Computed values

With PET-OMAD-S (machine-learned potential), we obtain for Sc₅Ag₄Zn (P4/mmm) a Voigt–Reuss–Hill shear modulus of 33.53 GPa, an E_VRH of 88.69 GPa, a C11 of 106.2 GPa, a C12 of 70.88 GPa, a C13 of 72.26 GPa and a C33 of 106.4 GPa.
Calculations on GaTeSiAs (P3m1) with rev-vdW-DF2 yield a Voigt–Reuss–Hill shear modulus of 18.55 GPa, an E_VRH of 45.76 GPa, a C11 of 99.53 GPa, a C12 of 22.58 GPa and a C13 of 16.61 GPa.
With PET-OMat-S (machine-learned potential), we obtain for Nb₆AlGaC₂ (Amm2) a Voigt–Reuss–Hill shear modulus of 89.77 GPa, an E_VRH of 230.4 GPa, a largest normal-mode wavenumber at the simulation cell's Brillouin-zone center of 624.9 cm-1, a VRH Poisson's ratio of 0.284, a vL (polycrystal) of 6.329 km s⁻¹ and a transverse sound velocity vt of the polycrystalline aggregate of 3.479 km s⁻¹.
With PET-MAD-S 1.6 (machine-learned potential), we obtain for CaMg2CdTe2Se2 (I4/mmm) a Voigt–Reuss–Hill shear modulus of 31.26 GPa, an E_VRH of 78.25 GPa, a C11 of 99.16 GPa, a C12 of 26.61 GPa, a C13 of 30.05 GPa and a C33 of 100.7 GPa.
With SevenNet-l3i5 (machine-learned potential), we obtain for SnGe4 (I41/a) a Voigt–Reuss–Hill shear modulus of 20.17 GPa, an E_VRH of 53.93 GPa, a C11 of 81.06 GPa, a C12 of 41.02 GPa, a C13 of 42.80 GPa and a C33 of 80.15 GPa.
With r²SCAN, we obtain for Li₃Hg₂In₃Se₈ (P4̄) a Voigt–Reuss–Hill shear modulus of 14.36 GPa, an E_VRH of 38.19 GPa, a C11 of 47.08 GPa, a C12 of 30.20 GPa, a C13 of 32.91 GPa and a C33 of 50.69 GPa.
Calculations on Zr₂Ag₂InSn₃ (Fmmm) with PET-OMat-S (machine-learned potential) yield a Voigt–Reuss–Hill shear modulus of 27.61 GPa, an E_VRH of 74.27 GPa, a largest normal-mode wavenumber at the simulation cell's Brillouin-zone center of 197.5 cm-1, a ΔH_mix relative to ZrAgIn₂ (P4/mmm) and ZrAgSn₂ (P4/mmm) of -10.91 meV/atom, a VRH Poisson's ratio of 0.345 and a vL (polycrystal) of 3.736 km s⁻¹.
With PET-OMat-S (machine-learned potential), we obtain for Ti₃MoRh₂ (P3̄m1) a Voigt–Reuss–Hill shear modulus of 80.48 GPa, an E_VRH of 210.9 GPa, a C11 of 287.0 GPa, a C12 of 129.8 GPa, a C13 of 139.2 GPa and a C33 of 277.7 GPa.
With MACE-MPA-0 (machine-learned potential), we obtain for Sn₃Se₄ (C2/m) a Voigt–Reuss–Hill shear modulus of 11.74 GPa, an E_VRH of 31.28 GPa, a VRH Poisson's ratio of 0.332, a vL (polycrystal) of 2.928 km s⁻¹, a transverse sound velocity vt of the polycrystalline aggregate of 1.468 km s⁻¹ and a Debye temperature derived from elastic moduli of 159.1 K.
Calculations on LiNaPb₂Br₆ (R3) with PET-OMat-S+D3(BJ) (machine-learned potential) yield a Voigt–Reuss–Hill shear modulus of 7.08 GPa, an E_VRH of 19.07 GPa, a C11 of 31.03 GPa, a C12 of 18.98 GPa, a C13 of 16.07 GPa and a C33 of 25.29 GPa.
With MACE-MPA-0 (machine-learned potential), we obtain for La₂Pd₄Zn₃Hg (C222) a Voigt–Reuss–Hill shear modulus of 16.48 GPa, an E_VRH of 46.10 GPa, a largest normal-mode wavenumber at the simulation cell's Brillouin-zone center of 185.8 cm-1, a ΔH_mix relative to LaPd₂Zn₂ (I4/mmm) and LaPd₂Hg₂ (I4/mmm) of 5.660 meV/atom, a VRH Poisson's ratio of 0.399 and a vL (polycrystal) of 3.315 km s⁻¹.
Calculations on MoWPt₄Si₆ (Pm) with MACE-MPA-0 (machine-learned potential) yield a Voigt–Reuss–Hill shear modulus of 88.80 GPa, an E_VRH of 233.7 GPa, a largest normal-mode wavenumber at the simulation cell's Brillouin-zone center of 360.2 cm-1, a ΔH_mix relative to MoPt₂Si₃ (Pmc21) and WPt₂Si₃ (Pmc21) of -4.943 meV/atom, a VRH Poisson's ratio of 0.316 and a vL (polycrystal) of 5.352 km s⁻¹.